Q: What does PBE+D3(BJ) give for Zr2SSe2Te (space group P3m1) (-2% uniaxial strain along [1-100])?
A: The average volume per atom is 24.6 Å3/atom.